Calculated properties

GeS₂ with an amorphous structure, one N2 molecule, at one cell's bottleneck, in a ring of 9 Ge and 9 S atoms, centred 2.42 Å from the nearest atom of the undisturbed glass, closest contact N to S 3.11 Å
functional: PBE0-D3(BJ) on r2SCAN+rVV10 geometries
remark: not checked against measurements; a learned potential made the glass; the energy may include a settling of the glass
permeation activation energy EP (maximum along the most favorable pathway through the glass, measured from the free gas): 0.26 eV
activation energy for diffusion, from the most stable site to the top of the easiest path through the glass: 0.53 eV